Computed values

When aluminum–titanium co-doped tetragonal ZrO2 (P42/nmc), on 12.5% and 6.25% of cation sites respectively, with 3.12% of O sites vacant as compensation (stress-free, one quasi-random Zr26Al4Ti2O62 cell) is calculated with r2SCAN+rVV10 (remark: not checked against measurements; the tetragonal cell is distorted, and is tetragonal only on average), the B_VRH is 139 GPa and the shear modulus (Voigt–Reuss–Hill average) is 47 GPa.